Simulation summary

| formula | space group | case | functional | remark | result |
|---|---|---|---|---|---|
| Hf3RhS6 | R-3, no. 148 | (11-20) face, film 12.1 angstroms in thickness | PBEsol | - | surface energy 0.82 J/m2 |
| HfTaSSe3 | P3m1, no. 156 | - | MS0 | - | density of states within about 0.4 eV of the Fermi level 0.346 states/eV per atom |
| Rb2AuCuTe2 | - | thin (100)-oriented layer, thickness ≈ 8 Å, indices referred to the ordered cell, Tl substituted for the outermost Rb | HSE06 | - | ionization energy 5.16 eV |
| copper metasilicate (CuSiO3) | Pmma, no. 51 | Mg dopant on a Si site (Mg(Si)), sublattice concentration 1/8 | rVV10 | not the ground state | net spin moment of the cell 6 μB; largest spin moment on one atom 0.624 μB |